Computed values

Calculations on Lu3SbN (space group No. 141) with r²SCAN yield a cell volume per atom of 21.5 Å³/atom.